Formula & Space group & Method & Remark & Result \\
\hline
PdAuSe$_4$ & #12 & DFT-r2SCAN & - & Pd 4d contribution to N(E$_F$) in states per eV per Pd atom 0.29; Au 5d contribution to N(E$_F$) in states per eV per Au atom 0.15; Se 4p contribution to N(E$_F$) in states per eV per Se atom 0.37 \\
La$_8$Ir$_2$Pt$_3$ & #12 & DFT-r2SCAN & - & N(E$_F$) with SOC 0.78 per eV per atom; cohesive energy including spin-orbit coupling 5.40 eV per atom \\
AgMn$_3$Cr$_8$S$_{16}$ & #160 & DFT-r2SCAN & metallic, and in good metals electrons carry most of the heat & ratio of bulk modulus to shear modulus 3.05; longitudinal elastic wave velocity (v$_l$) 5.80 km s⁻¹; S-wave velocity V$_S$ 2.77 km s⁻¹; mean sound speed 3.12 km s⁻¹; Debye temperature (Θ$_D$) 351 K; minimum lattice contribution to the thermal conductivity 0.90 W m-1 K-1 \\
CsGd(SeO$_4$)$_2$ & #147 & DFT-r2SCAN & - & in-plane (ab) electron effective mass 2.1 m_0; electron m* (∥ c) 2.6 m_0 \\
GdY15O24 & C2 & DFT-r2SCAN & - & V$_{zz}$ at the Gd nucleus -14.2 ×10²¹ V/m²; η$_Q$(Gd) 0.48; modulus of the gadolinium nuclear quadrupole coupling e²Qq/h 436 MHz; highest NQR transition frequency for Gd 226 MHz \\
SmNi2B2 & C2/c & DFT-r2SCAN & - & real part of the dielectric function at 633 nm 1.3; ε″(633 nm) 16 \\
Li$_3$At$_2$Cl & #44 & r²SCAN+rVV10 & - & average electron effective mass 0.33 m_0 \\
Na5AuAs2 & R-3m & DFT-r2SCAN & - & in-plane (ab) electron effective mass 0.47 m_0; electron m* (∥ c) 0.87 m_0 \\
PdTi$_4$S$_8$ & #12 & DFT-r2SCAN & - & distance between the nearest titanium and sulfur atoms 2.40 Å; distance between the nearest palladium and sulfur atoms 2.49 Å \\
C$_8$H$_{10}$BrN$_3$O$_2$ & #9 & r²SCAN+rVV10 & - & mean atoms-in-molecules (AIM) charge on C 0.56 e; mean atoms-in-molecules (AIM) charge on H 0.28 e; mean atoms-in-molecules (AIM) charge on O -1.25 e; mean atoms-in-molecules (AIM) charge on N -1.34 e; mean atoms-in-molecules (AIM) charge on Br -0.74 e \\
NaZn4Sb3 & P63/mmc & DFT-r2SCAN & - & reflectivity for light of wavelength 450 nm 49 %; reflectivity for light of wavelength 550 nm 44 %; reflectivity for light of wavelength 633 nm 40 %; reflectivity for light of wavelength 650 nm 40 % \\
Y3Ir2Sn3 & Cmcm & DFT-r2SCAN & - & average Bader volume of Y 16.3 Å3; average Bader volume of Ir 28.5 Å3; average Bader volume of Sn 26.2 Å3 \\
Sr$_2$(SO$_3$)(SO$_4$) & #8 & DFT-r2SCAN & - & C11 60.1 GPa; C12 18.9 GPa; C13 18.3 GPa; C22 87.2 GPa; C23 32.2 GPa; C33 70.1 GPa \\
Cr2Ni5Rh & Immm & DFT-r2SCAN & - & real part of the dielectric function at 633 nm -9.3; ε″(633 nm) 26 \\
RaPa$_4$O$_{10}$ & #139 & DFT-r2SCAN & - & average volume per atom 14.4 Å3/atom \\
MgZn2-type SmOs$_2$ & - & DFT-r2SCAN & - & unscreened Drude plasma frequency ħω_p 4.01 eV; lowest-energy plasmon 15.22 eV; plasmonic figure of merit −ε′/ε″ at 633 nm 0.14; opaque-surface solar absorptance α$_{sol}$ 37 %; visible light transmission (VLT) through a 10 nm film 15 %; spectral extent of optical hyperbolicity 0.00 eV \\